Computed values

Q: What does PBEsol give for Si: the Si(001) surface with 1 As, 2 B and 1 H added, structure 241321?
A: The energy relative to the starting structure is -4.29 eV.